DFT results

YSnF7 (P21), Er substituting for Y, 1 in 4 by PBEsol -> net spin moment of the cell 3 μB, largest spin moment on one atom 2.917 μB
(010) ordered Mg₀.₂₅Zn₀.₇₅O surface (Cmcm), 7.8 Å film by HSE06 -> electron affinity 4.4 eV
Tl₂Sn₂S₃ (C2/c) by HSE06 -> computed widest gap near the Fermi level 1.271 eV, computed gap between filled and empty levels 1.271 eV
(110) Ti₂MoAu surface (Fm3̄m), 4.5 Å film by HSE06 -> computed band gap 0.0 eV